{"compound": "α-cristobalite SiO₂(101) surface with 4.9 single silanol groups per nm²", "system": "C atom (in C4H11N2, which has no bond to the surface; bonded to 2 N and C) of reacted N,N'-dimethylacetamidine (turned into C4H11N2 (with H from the slab, with no bond to the surface)), surface concentration Γ = 0.61 nm⁻²", "method": "HSE06 ΔSCF on r2SCAN+rVV10 geometries", "remark": "not checked against measurements; other products may be lower; less sure, as electrons probably drifted into a level that the hole pulls down", "core-level C 1s binding-energy shift (relative to C bonded to 2 N and C in gaseous HMe-amd) [eV]": 1.85}
{"compound": "elemental silicon (Si)", "system": "C–F defect pair (Cᵢ–Fᵢ), charge 0, Cs symmetry, local vibrational mode: the 2nd highest of 3", "method": "r2SCAN", "share of the mode's kinetic energy (on the defect's C)": 0.78, "share of the mode's kinetic energy (on a Si 1.65 Å from the defect's F)": 0.10, "share of the mode's kinetic energy (on a Si 1.87 Å from the defect's C)": 0.07, "share of the mode's kinetic energy (on a Si 1.85 Å from the defect's C)": 0.05, "angle of the motion from a ⟨111⟩ direction (for the defect's C) [degrees]": 1}
{"compound": "AlEt3 adsorbed on bare CoSi2(111), ending in a Si-Co-Si trilayer", "system": "coverage 0.91 per nm², reacted: split into AlC2H5 (on Co and Si) and 2 × C2H5 (on Si), 2 Al-C bonds opened", "method": "vdW-DF2", "remark": "not checked against measurements; counts from the monomer, though the vapour can be largely dimers; other products may be lower", "reactive adsorption energy from the gas (negative if exothermic) [eV]": -2.15}
{"compound": "a parallel bilayer of MoS2 in AbA BcB stacking", "system": "under a vertical pressure of 4 GPa, sites lettered from the bottom, anions in capitals", "method": "rev-vdW-DF2", "remark": "not checked against measurements; sensitive to the choice of valence shells", "interlayer spacing between the facing atomic planes [Å]": 2.698}
{"compound": "amorphous 1:3:2 indium-gallium-zinc oxide", "system": "Zn atom (neighbours O at 1.96, 1.98 and 2.06 Å; H at 1.67 Å; nearest metal In at 2.92 Å; 1.67 Å from the defect) at interstitial H (charge -1; as H on metal; nearest metals Zn at 1.7 Å, In at 1.8 Å, Ga at 2.8 Å, In at 3.2 Å and Zn at 3.2 Å)", "method": "r2SCAN", "remark": "such values missed their lab check; a learned potential made the glass; the structure isn't a minimum in HSE06; usually not the lowest form at this charge", "quadrupole coupling C_Q of ⁶⁷Zn [MHz]": 19.6, "field-gradient asymmetry η": 0.31}
{"compound": "C-doped polar orthorhombic ZrO₂ (Pca2₁) with C on 3.12% of cation sites", "system": "no applied stress, one quasirandom Zr₃₁CO₆₄ supercell, single-domain homogeneous reversal by way of the T phase (P4_2/nmc)", "method": "LDA", "remark": "not checked against measurements", "switching barrier [meV per formula unit]": 84.3, "energy of the reversed state relative to the start, with the dopants left in place [meV per formula unit]": 0.0, "spontaneous polarization (half the charge switched along c) [μC/cm²]": 53.4}
{"compound": "amorphous 3:1:1 indium-gallium-zinc oxide", "system": "O atom (bonded to 3 In and 1 Ga; 2.99 Å from the defect) at interstitial H (charge -1; as a hydroxyl; nearest metals In at 2.5 Å, In at 2.6 Å, In at 2.7 Å, Zn at 2.8 Å and In at 2.8 Å)", "method": "HSE06 on r2SCAN geometries", "remark": "such values missed their lab check; a learned potential made the glass; metals trap two of the electrons, and in HSE06 such forms are almost never as stable as charge +1; includes a lasting rearrangement of the glass", "quadrupole coupling C_Q of ¹⁷O [MHz]": -2.21}
{"compound": "PdBi₂", "space_group": "I4/mmm", "system": "at the r2SCAN equilibrium geometry", "method": "PBEsol", "remark": "without dispersion, so weakly bound layers or chains may lie too far apart; the lattice has imaginary phonons at 295 K in one or more functionals", "ballistic conductance per area (across the (001) plane) [×10¹⁵ S/m²]": 0.551, "ballistic conductance per area (across the (100) plane) [×10¹⁵ S/m²]": 0.595, "ballistic conductance per area (across the (110) plane) [×10¹⁵ S/m²]": 0.640, "ballistic conductance per area (across the (101) plane) [×10¹⁵ S/m²]": 0.603, "ballistic conductance per area (across the (111) plane) [×10¹⁵ S/m²]": 0.640}
{"compound": "electron-impact fragmentation of SnCl₃I gas into the cation SnCl₂I⁺ and the atomic anion Cl⁻", "method": "r2SCAN-D4//ωB97X-D3(BJ)", "remark": "not checked against measurements", "thermochemical threshold energy at 0 K [eV]": 8.21}
{"compound": "gas-phase reaction LaCp2Me → LaCp2 + Me", "method": "CCSD(T)//PBE0-D3(BJ)", "remark": "not checked against measurements; a large T1 diagnostic", "bond dissociation enthalpy at 298 K [kJ/mol]": 267.5}
{"compound": "gas-phase dissociation SnMeEt⁺ → SnEt + CH3⁺", "method": "ωB97M-V//ωB97X-D3(BJ)", "remark": "not checked against measurements", "dissociation energy at 0 K [eV]": 4.62}
{"compound": "slab model of the monoclinic HfO₂ (001) surface (P21/c, free-standing, 6 cation layers)", "system": "each face with 2 extra O in peroxide form per 26 Å² surface cell", "method": "HSE06 on r2SCAN+rVV10 geometries", "remark": "not checked against measurements; the k-mesh can miss a band edge", "ionisation energy (mean of both faces) [eV]": 8.59, "electron affinity (mean of both faces) [eV]": 3.86, "computed band gap (counting any surface states) [eV]": 4.73}
{"compound": "initially bare RuAl(110), after adsorbing 16.0 S per nm²", "system": "reaction 1/2 S2(g) → S(surface), 1.00 nm² cell", "method": "r2SCAN+rVV10", "remark": "this method missed its lab check; a rebuilt layer, which a real surface needn't reach; r2SCAN+rVV10's magnetism here may be an artefact", "mean reaction energy (from zero up to this coverage) [eV]": -2.09, "mean reaction energy (from 12.0 per nm² up to this coverage) [eV]": -1.38}
{"compound": "Si₀.₅Ge₀.₅(100) 2×1 with a single H bonded to each dimer atom", "system": "etch step (*Ge)(*GeH)(*Si)SiH + HCl(g) → (*Ge)(*GeH)(*Si)SiCl + H2(g) (HCl replacing H), Si site with initial d(Si–H) = 1.49 Å, d(Si–Si) = 2.36 Å, d(Si–Ge) = 2.40, 2.45 Å, 1.22 nm² supercell", "method": "r2SCAN+rVV10", "remark": "one random arrangement of the alloy", "length of the new Si-Cl bond in the product [Å]": 2.08}
{"compound": "wurtzite GaN with Zn on 8.33% of the cation sites and Zr on 8.33% of the cation sites", "system": "stress-free, one quasi-random Ga40Zn4Zr4N48 cell, single domain", "method": "r2SCAN+rVV10", "remark": "not checked against measurements", "elastic constant C11 [GPa]": 326, "elastic constant C12 [GPa]": 139, "elastic constant C13 [GPa]": 108, "elastic constant C33 [GPa]": 335, "elastic constant C44 [GPa]": 84}
{"compound": "amorphous 5:1:6 indium-gallium-zinc oxide", "system": "Zn atom (bonded to 4 O; 3.05 Å from the defect) at an O vacancy (charge +2; the missing O was bonded to 2 In and 1 Zn; nearest metals Zn at 2.1 Å, In at 2.4 Å, In at 2.4 Å, Zn at 3.0 Å and In at 3.3 Å)", "method": "LAK on r2SCAN geometries", "remark": "such values missed their lab check; a learned potential made the glass; includes a lasting rearrangement of the glass", "quadrupole coupling C_Q of ⁶⁷Zn [MHz]": 7.9}